According to LAK ΔSCF on r²SCAN geometries, an O atom (neighbours In at 2.18 Å (which has 5 O), In at 2.22 Å (5 O), In at 2.26 Å (6 O), In at 2.27 Å (5 O)) in amorphous InGaZnO4 (cooled at 270 K/ps) (defect-free, quenched sample 8) (remark: not checked against measurements; a learned potential made the glass) has an O 1s binding energy relative to the average for oxygen in the defect-free film of -0.28 eV.
According to HSE06 ΔSCF on r²SCAN geometries, an O atom (neighbours Ga at 1.83 Å (which has 4 O), Zn at 1.98 Å (4 O), In at 2.16 Å (5 O), In at 2.57 Å (5 O); 3.87 Å from the defect) at an O vacancy (charge +2; the missing O was bonded to 3 In and 1 Zn; nearest metals Zn at 1.9 Å, In at 2.3 Å, In at 2.4 Å, In at 2.6 Å and In at 3.4 Å) in non-crystalline In–Ga–Zn oxide with [In]:[Ga]:[Zn] = 3:1:2 (remark: not checked against measurements; a learned potential made the glass; includes a lasting rearrangement of the glass; without the cell's charged background, about 0.2 eV higher per unit of positive charge) has an O 1s binding energy relative to the average for oxygen in the defect-free film of 0.45 eV.